Computed values

1. Sn(SeO<sub>3</sub>)<sub>2</sub> (P2<sub>1</sub>/c): r²SCAN m<sub>e</sub>* (17° from a*) 0.61 mₑ, m<sub>e</sub>*[010] 1.0 mₑ, electron mass 17° off the c-axis 2.3 mₑ
2. TaNbW<sub>2</sub> (P4/mmm): r²SCAN small-sphere absorption in water over the 400–700 nm range 13 μm²/μm³, small-sphere absorption in water over the 700–1350 nm range 4.3 μm²/μm³
3. Ca<sub>6</sub>Mg<sub>2</sub>N (Fm-3m): r²SCAN first-neighbor distance r(Ca–N) 2.43 Å, first-neighbor distance r(Ca–Mg) 3.65 Å
4. TbErCu<sub>2</sub>O<sub>4</sub> (P-3m1): r²SCAN average volume per atom 15.2 Å3/atom
5. Rb<sub>3</sub>Pr<sub>2</sub>NdO<sub>6</sub> (C2/m): r²SCAN hole band mass in a direction inclined at 12° to [100] 2.6 mₑ, b-axis hole effective mass 2.9 mₑ, m<sub>h</sub> at 12° to the (001) plane normal 5.2 mₑ
6. Ba<sub>3</sub>V<sub>2</sub>S<sub>8</sub> (R-3m): r²SCAN+rVV10 V-site V<sub>zz</sub> -1.77 ×10²¹ V/m², η<sub>Q</sub>(V) 0.00, magnitude of the V quadrupole coupling constant 2.22 MHz, V NQR frequency ν<sub>NQR</sub> (highest line) 0.477 MHz
7. Au<sub>3</sub>Sn<sub>2</sub>Bi (P2<sub>1</sub>/m): r²SCAN imaginary part of the interband dielectric function at 3 eV 6.0, imaginary part of the interband dielectric function at 5 eV 4.5
8. Sr<sub>7</sub>CaMnFe<sub>7</sub>O<sub>24</sub> (R3m): r²SCAN+U theoretical band gap of the insulating spin channel 1.01 eV
9. BaCaRu<sub>2</sub>Ge<sub>2</sub> (P4mm): r²SCAN shear modulus 29.5 GPa, E-modulus 72.3 GPa, Poisson's ratio σ 0.22, ρ<sub>calc</sub> 6.15 g/cm^3, bulk modulus (K) 32.4 GPa, elastic anisotropy (universal index) 3.1
10. (H<sub>3</sub>O)<sub>2</sub>KAlF<sub>6</sub> (Pa-3): r²SCAN shear modulus 16.6 GPa, E-modulus 43.1 GPa, Poisson's ratio σ 0.30, ρ<sub>calc</sub> 2.28 g/cm^3, bulk modulus (K) 35.2 GPa, elastic anisotropy (universal index) 0.01
11. Mg<sub>2</sub>AlTaN<sub>4</sub> (Pmn2<sub>1</sub>): HSE06 theoretical bandgap 4.67 eV
12. Zr<sub>2</sub>Ti<sub>3</sub>Ir (R-3m): r²SCAN optical dielectric constant (real part, 633 nm) 1.9, imaginary part of the dielectric function at 633 nm 28